{"formula": "a-InGaZnO (In:Ga:Zn = 3:2:1)", "case": "In atom (bonded to 6 O; 3.59 Å from the defect) at an O vacancy holding one H (charge +1; as H on metal; the missing O was bonded to 2 In and 1 Ga; nearest metals Ga at 1.8 Å, In at 2.2 Å, In at 2.3 Å, In at 3.6 Å and Ga at 3.7 Å)", "xc": "DFT-r2SCAN", "remark": "such values missed their lab check, which had only other elements; a learned potential made the glass", "quadrupole coupling C_Q of ¹¹⁵In [MHz]": -208, "field-gradient asymmetry η": 0.20}
{"formula": "amorphous indium-gallium oxide (2:1 In:Ga)", "case": "In atom (bonded to 6 O; 3.95 Å from the defect) at an O vacancy with one H 2.6 Å away (charge -1; as H on metal; the missing O was bonded to 2 In and 1 Ga; the metals nearest to the vacant site are In at 1.4 Å, In at 1.9 Å, Ga at 2.2 Å, In at 3.4 Å and In at 3.4 Å)", "xc": "HSE06 on r2SCAN geometries", "remark": "such values missed their lab check, which had only other elements; a learned potential made the glass; metals trap two of the electrons, and in HSE06 such forms are almost never as stable as charge +1; the sign means little, as η is near 1", "quadrupole coupling C_Q of ¹¹⁵In [MHz]": 194}
{"formula": "amorphous In-Ga-Zn oxide (In:Ga:Zn = 4:1:1)", "case": "In atom (bonded to 6 O at 2.10 to 2.25 Å), defect-free, quenched sample 6", "xc": "HSE06 on r2SCAN geometries", "remark": "such values missed their lab check, which had only other elements; a learned potential made the glass", "quadrupole coupling C_Q of ¹¹⁵In [MHz]": 110}
{"formula": "a-InGaZnO4 obtained at a quenching rate of 3 K ps⁻¹", "case": "In atom (neighbours O at 2.04, 2.14, 2.28, 2.41 and 2.58 Å; H at 1.78 Å; nearest metal In at 3.14 Å; 1.78 Å from the defect) at an O vacancy with one H 3.6 Å away (charge -1; as H on metal; the missing O was bonded to 2 In and 1 Zn; the metals nearest to the vacant site are Zn at 1.4 Å, Ga at 1.5 Å, In at 2.4 Å, Zn at 2.9 Å and Zn at 3.5 Å)", "xc": "HSE06 on r2SCAN geometries", "remark": "such values missed their lab check, which had only other elements; a learned potential made the glass; metals trap two of the electrons, and in HSE06 such forms are almost never as stable as charge +1", "quadrupole coupling C_Q of ¹¹⁵In [MHz]": -340, "field-gradient asymmetry η": 0.82}
{"formula": "amorphous indium-zinc oxide (2:1 In:Zn)", "case": "In atom (bonded to 6 O at 2.10 to 2.54 Å), defect-free, quenched sample 5", "xc": "HSE06 on r2SCAN geometries", "remark": "such values missed their lab check, which had only other elements; a learned potential made the glass", "quadrupole coupling C_Q of ¹¹⁵In [MHz]": 178}
{"formula": "amorphous indium-gallium oxide (3:1 In:Ga)", "case": "In atom (bonded to 5 O; 2.88 Å from the defect) at interstitial H (charge -1; as H on metal; nearest metals In at 1.7 Å, In at 2.1 Å, In at 2.9 Å, Ga at 3.0 Å and In at 3.6 Å)", "xc": "LAK on r2SCAN geometries", "remark": "such values missed their lab check, which had only other elements; a learned potential made the glass; usually not the lowest form at this charge; includes a lasting rearrangement of the glass", "quadrupole coupling C_Q of ¹¹⁵In [MHz]": 294}
{"formula": "a-InGaZnO (In:Ga:Zn = 3:1:1)", "case": "In atom (bonded to 5 O; 2.70 Å from the defect) at an O vacancy holding one H (charge +1; as H on metal; the missing O was bonded to 3 In and 1 Zn; nearest metals In at 2.1 Å, In at 2.2 Å, Zn at 2.6 Å, In at 2.7 Å and Zn at 2.9 Å)", "xc": "DFT-r2SCAN", "remark": "such values missed their lab check, which had only other elements; a learned potential made the glass", "quadrupole coupling C_Q of ¹¹⁵In [MHz]": -280, "field-gradient asymmetry η": 0.25}
{"formula": "a-In2O3", "case": "In atom (bonded to 6 O; 2.93 Å from the defect) at interstitial H (charge +1; as a hydroxyl; nearest metals In at 2.6 Å, In at 2.7 Å, In at 2.7 Å, In at 2.9 Å and In at 2.9 Å)", "xc": "LAK on r2SCAN geometries", "remark": "such values missed their lab check, which had only other elements; a learned potential made the glass", "quadrupole coupling C_Q of ¹¹⁵In [MHz]": -93}
{"formula": "amorphous indium-zinc oxide (5:1 In:Zn)", "case": "In atom (bonded to 5 O; 2.87 Å from the defect) at interstitial H (charge +1; as a hydroxyl; nearest metals In at 2.6 Å, In at 2.7 Å, In at 2.8 Å, In at 2.9 Å and In at 3.0 Å)", "xc": "DFT-r2SCAN", "remark": "such values missed their lab check, which had only other elements; a learned potential made the glass", "quadrupole coupling C_Q of ¹¹⁵In [MHz]": -244, "field-gradient asymmetry η": 0.37}
{"formula": "amorphous In-Ga oxide (In:Ga = 1:1)", "case": "In atom (bonded to 6 O; to 5 O without the defect; 2.74 Å from the defect) at interstitial H (charge +1; as a hydroxyl; nearest metals In at 2.5 Å, Ga at 2.7 Å, In at 2.7 Å, In at 2.8 Å and Ga at 2.9 Å)", "xc": "DFT-r2SCAN", "remark": "such values missed their lab check, which had only other elements; a learned potential made the glass", "quadrupole coupling C_Q of ¹¹⁵In [MHz]": -374, "field-gradient asymmetry η": 0.52}